Calculated properties

formula & theory & remark & interfacial binding energy (E_b) [meV/Å²] & van der Waals gap [Å] & interfacial dipole shift [eV] \\
\hline
bilayer with LaOCl on top of HfNCl & r2SCAN+rVV10 & - & 11.4 & 3.28 & 0.0122 \\
bilayer with MgCl₂ on top of WTe₂ & r2SCAN+rVV10 & - & 11.6 & 3.74 & -0.103 \\
HfSe2 on Mo0.25W0.75S2 & r2SCAN+rVV10 & - & 15.6 & 3.44 & 0.0228 \\
bilayer with WTeS on top of MoSi₂N₄ & r2SCAN+rVV10 & - & 19.7 & 3.24 & 0.151 \\
bilayer with BN on top of WS₂ & r2SCAN+rVV10 & - & 17.8 & 3.40 & -0.145 \\
bilayer with Mo₀.₅W₀.₅S₂ on top of ZrSeS & r2SCAN+rVV10 & - & 15.8 & 3.32 & -0.0535 \\
bilayer with GeH on top of GaSe & r2SCAN+rVV10 & - & 8.20 & 2.77 & 0.0171 \\
bilayer with WSe₂ on top of MoSi₂N₄ & r2SCAN+rVV10 & - & 19.2 & 3.41 & 0.124 \\
bilayer with Mo₀.₅W₀.₅S₂ on top of WSeS & r2SCAN+rVV10 & - & 17.7 & 3.38 & 0.0165 \\
bilayer with Mo₀.₂₅W₀.₇₅Se₂ on top of PtSeS & r2SCAN+rVV10 & - & 16.3 & 3.41 & -0.152 \\
WSTe on WSe2 & r2SCAN+rVV10 & - & 18.1 & 3.74 & -0.0812 \\
bilayer with BN on top of ZnPS₃ & r2SCAN+rVV10 & - & 15.5 & 3.40 & -0.110 \\
bilayer with SbI₃ on top of BiTeBr & r2SCAN+rVV10 & - & 9.00 & 3.57 & -0.0273 \\
bilayer with CaI₂ on top of HfS₃ & r2SCAN+rVV10 & - & 11.3 & 3.59 & -0.0266 \\
bilayer with CdI₂ on top of HfSe₂ & r2SCAN+rVV10 & - & 11.3 & 3.63 & -0.0912 \\
bilayer with MoSSe on top of WSi₂N₄ & r2SCAN+rVV10 & - & 19.2 & 3.40 & 0.146 \\
bilayer with WS₂ on top of MoSi₂N₄ & r2SCAN+rVV10 & - & 19.6 & 3.30 & 0.121 \\
bilayer with Mo₀.₂₅W₀.₇₅Te₂ on top of WSe₂ & r2SCAN+rVV10 & - & 17.4 & 3.72 & -0.0408 \\
bilayer with ZrNI on top of ZrNBr & r2SCAN+rVV10 & - & 14.2 & 3.65 & 0.0185 \\
Mo0.25W0.75Te2 on ZrSe2 & r2SCAN+rVV10 & unreliable, as it has next to no gap & 15.8 & 3.62 & -0.222 \\
WSTe on SnS & r2SCAN+rVV10 & - & 19.1 & 3.63 & -0.112 \\
bilayer with Ca(OH)₂ on top of PdSe₂ & r2SCAN+rVV10 & - & 12.3 & 2.29 & -0.220 \\
bilayer with MgI₂ on top of MoSTe & r2SCAN+rVV10 & - & 12.4 & 3.96 & -0.0670 \\
bilayer with CdBr₂ on top of CdPSe₃ & r2SCAN+rVV10 & - & 10.5 & 3.56 & -0.0338 \\